With r²SCAN+rVV10 with HSE06 band edges, we obtain for BaF2(110) deposited on CuGaS2(110) a valence-band offset (BaF2 minus CuGaS2) of -4.03 eV and a conduction-band offset (BaF2 minus CuGaS2) of 2.62 eV.

With a dielectric-dependent hybrid + SOC, we obtain for LaxBi1−xScO3 (x = 0.5)/PbZrxTi1−xO3 (x = 0.75) (substrate: CaZrO3(001)) a valence-band offset (La0.5Bi0.5ScO3 minus PbZr0.75Ti0.25O3) of 0.0502 eV, a computed band gap of La0.5Bi0.5ScO3 of 3.83 eV and a computed band gap of PbZr0.75Ti0.25O3 of 2.98 eV.

With a dielectric-dependent hybrid + SOC, we obtain for β-AlInxGa1−xO3 (x = 0.5)/β-Al0.25In0.5Ga1.25O3 (substrate: β-AlIn0.5Ga0.5O3(010)) a conduction-band offset (β-Al0.25In0.5Ga1.25O3 minus β-AlIn0.5Ga0.5O3) of -0.358 eV, a computed band gap of β-AlIn0.5Ga0.5O3 of 5.14 eV and a computed band gap of β-Al0.25In0.5Ga1.25O3 of 4.58 eV.

Calculations on ZnxCd1−xSe (x = 0.25)/Cd0.5625Mg0.4375S0.6875Se0.3125 (substrate: InP(001)) with HSE06 + SOC yield a conduction-band offset (Cd0.5625Mg0.4375S0.6875Se0.3125 minus Zn0.25Cd0.75Se) of 0.422 eV, a valence-band offset (Zn0.25Cd0.75Se minus Cd0.5625Mg0.4375S0.6875Se0.3125) of 0.716 eV, a computed band gap of Zn0.25Cd0.75Se of 1.51 eV and a computed band gap of Cd0.5625Mg0.4375S0.6875Se0.3125 of 2.64 eV.

With r²SCAN+rVV10, we obtain for a Cu(110)/ZnSnSb2(110) junction (remark: this method failed a lab check: work of separation) an ideal work of separation (W_sep) of 2.16 J/m2.

With r²SCAN+rVV10, we obtain for a BaMgF4(010)/LaSeF(10-12) junction an ideal work of separation (W_sep) of 1.19 J/m2, a shortest film–substrate distance of 2.41 Å and an interfacial dipole of 0.439 eV.

Calculations on InxGa1−xAs (x = 0.75)/InAs (substrate: AlP0.25Sb0.75(001)) with HSE06 + SOC yield a conduction-band offset (InAs minus In0.75Ga0.25As) of -0.0265 eV, a valence-band offset (In0.75Ga0.25As minus InAs) of -0.0625 eV, a computed band gap of In0.75Ga0.25As of 0.404 eV and a computed band gap of InAs of 0.315 eV.

Calculations on a CeO2(110)/Cu3VS4(110) junction with r²SCAN+rVV10 yield an ideal work of separation (W_sep) of 0.963 J/m2, a shortest film–substrate distance of 1.98 Å and an interfacial dipole of -1.29 eV.

Calculations on a Ta(110)/La2TiO5(001) junction, lattice match 2 with r²SCAN+rVV10 (remark: this method failed a lab check: work of separation) yield an ideal work of separation (W_sep) of 2.06 J/m2.

Calculations on monolayer SnSe on TiN(100) with r²SCAN+rVV10 (remark: the sheet didn't stay whole) yield an unrelaxed interfacial cleavage energy of 1.02 J/m2, a monolayer–substrate separation of 2.83 Å, a WF of the contact of 2.83 eV and a shift of the vacuum level caused by the 2D overlayer of 0.496 eV.

Calculations on a BaO(100)/K2Se(111) junction with r²SCAN+rVV10 yield an ideal work of separation (W_sep) of 0.273 J/m2, a shortest film–substrate distance of 2.84 Å and an interfacial dipole of 0.192 eV.

With r²SCAN+rVV10 with HSE06 band edges, we obtain for I4/mcm Ta5Si3(211) on R-3m RbSmS2(10-14) (remark: this method failed a lab check: a barrier's change between two metals on one substrate; 4f levels left out) a Schottky barrier to the conduction band of 0.363 eV and a Schottky barrier to the valence band of 2.73 eV.

With r²SCAN+rVV10 with HSE06 band edges, we obtain for PtSn(10-10) on a GaAs(110) substrate (remark: this method failed a lab check: a barrier's change between two metals on one substrate) a Schottky barrier to the conduction band of 1.20 eV and a Schottky barrier to the valence band of 0.106 eV.

With r²SCAN+rVV10, we obtain for CaMg5Sb4 (P-3m1, No. 164) a r2SCAN+rVV10 work of adhesion Wad with Mg(0001) of 0.57 J/m2, an interface energy with Mg(0001) (r2SCAN+rVV10) of 0.64 J/m2 and an adhesion-to-cohesion ratio for contact with magnesium (0001) at the r²SCAN-rVV10 level of 0.405.

Calculations on a SrCN2(01-12)/Si(100) junction, lattice match 4 with r²SCAN+rVV10 yield an ideal work of separation (W_sep) of 0.943 J/m2, a shortest film–substrate distance of 1.89 Å and an interfacial dipole of -2.81 eV.

With r²SCAN+rVV10, we obtain for a Na2PtO2(010)/SnO2(100) junction an ideal work of separation (W_sep) of 1.23 J/m2, a shortest film–substrate distance of 2.15 Å and an interfacial dipole of -2.54 eV.